Calculated properties

r2SCAN gives intermetallic LaPd₂Pt (P4/mmm) an unscreened free-electron (Drude) plasma energy of 4.68 eV, an unscreened plasma energy (minimum over polarisation directions) of 4.49 eV, a lowest-energy plasmon of 1.08 eV, an interband absorption edge of 1.37 eV, a width of the transparent region above the plasmon frequency of 0.30 eV and a fraction of incident sunlight absorbed by an opaque specimen of 52 %.
r2SCAN gives stage-1 rubidium graphite an unscreened free-electron (Drude) plasma energy of 3.96 eV, an unscreened plasma energy (minimum over polarisation directions) of 1.02 eV, a lowest-energy plasmon of 2.42 eV, a width of the transparent region above the plasmon frequency of 0.74 eV, a plasmonic FOM (−Re ε/Im ε) at 633 nm of 2.4 and a fraction of incident sunlight absorbed by an opaque specimen of 50 %.
r2SCAN predicts that intermetallic La₂Ni₅Ir₅ (Pmmm) has an unscreened free-electron (Drude) plasma energy of 3.75 eV, an unscreened plasma energy (minimum over polarisation directions) of 3.33 eV, a lowest-energy plasmon of 13.46 eV, a plasmonic FOM (−Re ε/Im ε) at 633 nm of 0.32, a fraction of incident sunlight absorbed by an opaque specimen of 32 % and a light transmittance τ_v of a 10 nm layer of 16 %.
r2SCAN gives intermetallic Sc₃Cu₂Ga₃ (Cmcm) an unscreened free-electron (Drude) plasma energy of 3.27 eV, an unscreened plasma energy (minimum over polarisation directions) of 2.70 eV, a lowest-energy plasmon of 14.17 eV, a plasmonic FOM (−Re ε/Im ε) at 633 nm of 0.24, a fraction of incident sunlight absorbed by an opaque specimen of 43 % and a light transmittance τ_v of a 10 nm layer of 35 %.
r2SCAN gives the tantalum gallium carbide Ta₄GaC₃ (P6₃/mmc) an unscreened free-electron (Drude) plasma energy of 4.01 eV, an unscreened plasma energy (minimum over polarisation directions) of 3.51 eV, a lowest-energy plasmon of 22.52 eV, a fraction of incident sunlight absorbed by an opaque specimen of 44 %, a light transmittance τ_v of a 10 nm layer of 13 % and a width of the hyperbolic region of 0.00 eV.
r2SCAN gives the strontium palladium silicide Sr₄Pd₄Si (P4₂/n) an unscreened free-electron (Drude) plasma energy of 2.51 eV, an unscreened plasma energy (minimum over polarisation directions) of 2.42 eV, a plasmonic FOM (−Re ε/Im ε) at 633 nm of 0.41, a fraction of incident sunlight absorbed by an opaque specimen of 43 %, a light transmittance τ_v of a 10 nm layer of 42 % and a width of the hyperbolic region of 0.00 eV.
r2SCAN predicts that ScMg3Pt12 (P4/mmm) has an unscreened free-electron (Drude) plasma energy of 5.35 eV, an unscreened plasma energy (minimum over polarisation directions) of 4.66 eV, a lowest-energy plasmon of 20.79 eV, a fraction of incident sunlight absorbed by an opaque specimen of 34 %, a light transmittance τ_v of a 10 nm layer of 13 % and a width of the hyperbolic region of 0.00 eV.
r²SCAN+rVV10 predicts that the cobalt iridium telluride CoIrTe₄ (P2/m) has an unscreened free-electron (Drude) plasma energy of 4.26 eV, an unscreened plasma energy (minimum over polarisation directions) of 3.20 eV, a lowest-energy plasmon of 19.41 eV, a fraction of incident sunlight absorbed by an opaque specimen of 45 %, a light transmittance τ_v of a 10 nm layer of 25 % and a width of the hyperbolic region of 0.00 eV.
r2SCAN gives intermetallic Mo₃Fe (Cmmm) an unscreened free-electron (Drude) plasma energy of 6.18 eV, an unscreened plasma energy (minimum over polarisation directions) of 3.40 eV, a lowest-energy plasmon of 11.18 eV, a plasmonic FOM (−Re ε/Im ε) at 633 nm of 0.12, a fraction of incident sunlight absorbed by an opaque specimen of 33 % and a light transmittance τ_v of a 10 nm layer of 15 %.
r2SCAN gives La2CuN (Cmcm) an unscreened free-electron (Drude) plasma energy of 3.61 eV, an unscreened plasma energy (minimum over polarisation directions) of 2.41 eV, a lowest-energy plasmon of 11.28 eV, a plasmonic FOM (−Re ε/Im ε) at 633 nm of 0.34, a fraction of incident sunlight absorbed by an opaque specimen of 45 % and a light transmittance τ_v of a 10 nm layer of 48 %.
r2SCAN predicts that intermetallic CaAg₃Au₂ (C2/m) has an unscreened free-electron (Drude) plasma energy of 5.14 eV, an unscreened plasma energy (minimum over polarisation directions) of 3.88 eV, a lowest-energy plasmon of 7.41 eV, a plasmonic FOM (−Re ε/Im ε) at 633 nm of 1.5, a fraction of incident sunlight absorbed by an opaque specimen of 25 % and a light transmittance τ_v of a 10 nm layer of 40 %.
r2SCAN gives intermetallic CaRh₂Ga₂ (P4/mbm) an unscreened free-electron (Drude) plasma energy of 4.81 eV, an unscreened plasma energy (minimum over polarisation directions) of 3.99 eV, a lowest-energy plasmon of 14.45 eV, a fraction of incident sunlight absorbed by an opaque specimen of 46 %, a light transmittance τ_v of a 10 nm layer of 32 % and a width of the hyperbolic region of 0.00 eV.